Formula  Space group  Functional  Theoretical direct gap E<sub>g</sub>,dir [eV]  measured
rhombohedral AuO<sub>2</sub>Sc  R-3m, rhombohedral  r²SCANh  2.986  -
GaBNP  Pmc21  r²SCAN0  2.349  -
trigonal AgF<sub>6</sub>PtRb  P312, trigonal  DFT-PBEsol  2.287  -
alpha-Bi<sub>2</sub>O<sub>3</sub>  P2<sub>1</sub>/c, monoclinic  DFT-HSE06  3.592  Bi2O3 (β, tetragonal, P-421c): band gap 2.58 eV